First-principles data

SevenNet-l3i5+D3(BJ) (machine-learned potential) run on monoclinic Mg3Sn2ZnO6 in Pm, substitutional fluorine on the oxygen site (FO) (next to 1 Mg and 3 Sn), 1-in-24 replacement finished: substitution energy = -0.48 eV
DFT-HSE06 run on tetragonal Si5C in P-4m2, substitutional germanium on the carbon site (GeC), 1-in-8 replacement finished: substitution energy = -0.52 eV